Computed values

Within optB88-vdW//rev-vdW-DF2, the reaction SiI* + H* → HI* + Si* on Si-terminated NiSi2(111) precovered with 15.6 Si per nm² (1.15 nm² cell) (remark: the same calculation in rev-vdW-DF2 missed its lab check on clean surfaces' barriers; the surface itself rearranges; no saddle, and the path may rise further) is found to have an Ea along the proposed path (from separately adsorbed reactants) of 1.96 eV. Within r2SCAN+rVV10//rev-vdW-DF2, the reaction between surface-bound AlF and H that leaves Al and HF adsorbed on the (100) plane of rhodium (remark: the same calculation in rev-vdW-DF2 missed its lab check; no saddle was found on the path; the top lies below the separated reactants or products) is found to have an Ea along the proposed path (from separately adsorbed reactants) of 2.25 eV. Within r2SCAN+rVV10//rev-vdW-DF2, dmap* + H2O2* → Hdmap* + OOH* on Ni(111) (Hdmap: 1-dimethylamino-2-propanol, dmap: 1-dimethylamino-2-propoxide) (remark: the same calculation in rev-vdW-DF2 missed its lab check; close to its periodic image, so may depend on the cell's size; no saddle was found on the path; a reactant or product has no intact minimum; further bonds break past the saddle) is found to have an Ea along the proposed path (from separately adsorbed reactants) of 0.30 eV.